First-principles data

[DFT-PBEsol] niobium(V) oxide (Nb2O5), neutral O vacancy (site 4 of 5) in a sheet, 28-atom simulation cell: geometric thickness (center to center of the outermost atoms) = 7.665 Å, mean outward displacement of first-shell atoms from the defect site = 0.371 Å, maximum atomic displacement in the host lattice = 0.376 Å
[DFT-PBE] sodium tetrafluoroaurate (NaAuF4) in I4/mcm, #140, neutral Na self-interstitial, 24-atom simulation cell (remark: doubtful): total spin moment per cell = 0.038 Bohr magnetons, maximum atom-resolved spin moment = 0.143 Bohr magnetons
[DFT-r2SCAN] Zr4C3N in R-3m, #166, B-for-C substitution (site 2 of 2), site fraction 1/12: N(E) within ~0.4 eV of EF = 0.158 states/eV per atom
[DFT (LDA)] ditantalum silicide (Ta2Si) in I4/mcm, #140, (101) surface plane, 9.8 Å thin film: electron work function = 3.99 eV
[DFT-PBEsol] Zn4Te3Se in P-43m, #215: birefringence n∥ − n⊥ relative to the optic axis = 0.000
[DFT-r2SCAN] SnSiC2 in Imm2, #44: V/N = 13.9 Å3/atom
[DFT-r2SCAN] Sn4Cu(110) surface in Ccce, #68, 8.3 Å thin film (remark: doubtful): N(E) within ~0.2 eV of EF = 0.368 states/eV per atom
[DFT-r2SCAN] hafnia (HfO2) in C2/m, #12: formation energy from the elements = -3.85 eV atom⁻¹; vs lab value: HfO2 (phase not stated): formation enthalpy = -266 kcal/mol, or -3.84 eV/atom (298 K)
[r2SCAN+D3(BJ)] HfSnPtSe6 in P3m1, neutral Sn-on-Se antisite (site 5 of 6), 36-atom cell: mean outward displacement of first-shell atoms from the defect site = 0.009 Å, maximum atomic displacement in the host lattice = 0.078 Å
[PET-MAD-S 1.6 (machine-learned potential)] BeZnSe2 in I-42d, (110) surface, 3.9 Å film: surface energy σ = 0.40 J m⁻²
[DFT (LDA)] SnGe3 in P3m1, #156, neutral Sn vacancy (site 2 of 2), Sn-rich limit, 32-atom supercell: ΔEf = 0.27 eV
[DFT-PBE] NbZrSr2O6 in Fm-3m, #225: N(E) within ~0.4 eV of EF = 0.208 states/eV per atom
[DFT-PBEsol] SnSi4Ge5 in R3m, #160: N(E) within ~0.4 eV of EF = 0.079 states/eV per atom
[DFT (LDA)] ZrTaS4 in P2/m, #10, neutral S vacancy (next to 1 Ta and 2 Zr), 24-atom cell, chemical potentials of the pure elements (remark: doubtful: it includes the strain energy of another functional's geometry): ΔEf = 3.44 eV
[HSE06@PBE] AgLiTe(110) surface in F-43m, #216, 11.5 Å thin film: ionisation energy = 4.82 eV
[DFT-PBEsol] Al2Ga2InAs5 in R3m, #160: Debye characteristic temperature from elastic data = 321.0 K